Computed values

Q: What does PBEsol on r2SCAN geometries give for the (111) lamella of four hexagonal-stacked layers in beryllium selenide (F$\bar{4}$3m, No. 216) (both faces together) (remark: not checked against measurements)?
A: The fault energy is 57.7 mJ/m².

Q: What does DFT (r2SCAN) give for the intrinsic I$_{1}$ fault on the (0001) plane in silicon carbide (P6$_{3}$mc, No. 186) (remark: not checked against measurements)?
A: The fault energy is -29.1 mJ/m² and the fault energy before relaxation is -28.0 mJ/m².

Task: estimate the LDA on r2SCAN geometries result for the (110) antiphase boundary in aluminum antimonide (F$\bar{4}$3m, No. 216) (under 3% compressive strain along the plane's normal, counting the work against that constant stress) (remark: not checked against measurements).
Answer: fault energy 430 mJ/m²

Task: estimate the HSE06 on r2SCAN geometries result for the extrinsic (extra-plane) stacking fault on (111) in cadmium sulfide (F$\bar{4}$3m, No. 216) (remark: not checked against measurements).
Answer: fault energy -11.4 mJ/m²

Q: What does HSE06 on r2SCAN geometries give for the intrinsic stacking fault (ISF) on (111) in indium antimonide (F$\bar{4}$3m, No. 216) (under 2% tensile biaxial strain in the plane) (remark: not checked against measurements; the cell has little or no gap)?
A: The fault energy is 38.1 mJ/m².

Task: estimate the PBEsol on r2SCAN geometries result for the intrinsic stacking fault on (111) in a random fcc Cu0.833Zn0.167 alloy (without segregation) (remark: the same calculation in r2SCAN missed its lab check).
Answer: fault energy 2.9 mJ/m²

Task: estimate the DFT (r2SCAN) result for the CTB on (111) in boron nitride (F$\bar{4}$3m, No. 216) (a rotation twin, with 10×10²⁰ free electrons per cm³) (remark: not checked against measurements).
Answer: fault energy 137 mJ/m²

Task: estimate the HSE06 on r2SCAN geometries result for the (10$\bar{1}$0) IDB* in beryllium oxide (P6$_{3}$mc, No. 186) (remark: not checked against measurements).
Answer: fault energy 196 mJ/m²